reaction AlH2(EtCp)* → AlH(EtCp)* + H* on Al/Ni-terminated NiAl(110)
functional: optB88-vdW//rev-vdW-DF2
remark: this method puts whole depositions too far uphill
reaction energy (each species adsorbed separately): -0.13 eV

2×1-reconstructed Si(001), otherwise H-terminated, reaction Cl* + H* → HCl(g) (recombinative desorption) at facing atoms of two dimer rows (Si-Cl and Ge-H), 2.36 nm² cell
functional: RPBE//r2SCAN+rVV10
remark: not checked against measurements; a state with two lone dangling bonds may have a lower, spin-polarized form
reaction energy (to the separated products): 2.46 eV

NHNH* → NHN* + H* on Mo(110)
functional: r2SCAN+rVV10//rev-vdW-DF2
remark: not checked against measurements
reaction energy (each species adsorbed separately): -0.55 eV

MoH* + H* → Mo* + H2* on an Si-terminated Mo5Si3(110) slab
functional: rev-vdW-DF2
remark: this method puts whole depositions too far uphill
reaction energy (each species adsorbed separately): 1.07 eV